| compound | system | functional | remark | result |
|---|---|---|---|---|
| NH2/NH-terminated β-Si3N4(0001) (6.0 NH2 nm⁻², 6.0 NH nm⁻²) | reaction N-H* + MnCp2 → N-Mn(C5H5)* + CpH (first ligand exchange), 1.50 nm² surface cell | rev-vdW-DF2//r²SCAN+rVV10 | not checked against measurements; a bond of the adsorbed molecule has already changed | adsorption energy prior to reaction, negative for binding -0.68 eV |
| amorphous In-Ga-O with In:Ga = 1:2 | Ga atom (bonded to 4 O; 3.70 Å from the defect) at an O vacancy (charge 0; the missing O was bonded to 3 Ga; nearest metals Ga at 1.4 Å, Ga at 1.6 Å, Ga at 2.3 Å, In at 3.2 Å and In at 3.7 Å) | HSE06 on r²SCAN geometries | such values missed their lab check; a learned potential made the glass; includes a lasting rearrangement of the glass | ⁷¹Ga quadrupole coupling constant (C_Q) -16.8 MHz |